{"compound": "YNaTe4O10", "space_group": "P42/nbc, tetragonal", "system": "based on the r2SCAN crystal structure", "method": "G0W0 and the Bethe-Salpeter equation, for the lowest exciton, which may be dark or indirect", "calculated optical bandgap (E_g^opt) [eV]": 4.67}
{"compound": "paraelectric antimony sulphoiodide", "space_group": "Pnma, orthorhombic", "system": "geometry: r2SCAN-rVV10", "method": "r2SCAN with spin-orbit coupling, by independent particles and with the shift to HSE06's gap, where absorption reaches 1 per μm", "remark": "by direct transitions alone, 0.17 eV above the indirect gap", "calculated optical bandgap (E_g^opt) [eV]": 2.20, "experiment": "optical gap = 1.95 eV (paraelectric, 300 K, optical absorption edge)"}